First-principles data

Mg2PCl (R3m) / vdW-DF-cx / G$_{VRH}$: 9.95 GPa / modulus of elasticity (Hill average): 26.93 GPa / single-crystal elastic constant C11: 68.94 GPa / single-crystal elastic constant C12: 41.73 GPa / single-crystal elastic constant C13: 16.75 GPa